When an O atom (neighbours Zn at 2.05 Å (which has 4 O), Zn at 2.05 Å (4 O), In at 2.10 Å (5 O), In at 2.21 Å (5 O)) in low-density a-InGaZnO4 model with ρ = 4.75 g·cm⁻³ (no defects, quench #4, broadening = 1 eV, energy calibrated to expt. ZnO peak) is calculated with r²SCAN with half a core hole (remark: such values missed their lab check; a learned potential made the glass), the rising-edge energy at 0.25 Mb in the O K-edge absorption spectrum is 531.50 eV, the spectral centroid Ec of the oxygen K-edge absorption in the range 528 to 548 eV is 538.67 eV, the O K-edge XAS peak position (1st of 4 peaks) is 534.1 eV, the E_peak (O K-edge XAS, 2nd of 4 peaks) is 536.2 eV, the hν at O K-edge XAS peak 3 of 4 is 538.1 eV and the location of the 4th of 4 maxima in the O K-edge absorption cross-section is 545.3 eV.

We ran r²SCAN+rVV10 on one Ne atom in hydrogenated amorphous silicon carbonitride (SiCN:H) with 21% H (modelled as Si46N32C26H28) (at one cell's bottleneck, in a ring of 6 Si, 3 C and 3 N atoms, centred 0.69 Å from the nearest atom of the undisturbed glass, closest contact Ne to H 2.15 Å, at the transition state) (remark: the glass is a bond-switching model; bonds of the glass change) and found that its harmonic wavenumber ν̃ of the highest-frequency guest mode in a rigid glass matrix is 370 cm⁻¹ and its ω_harm of the guest (2nd highest mode, fixed host) is 210 cm⁻¹.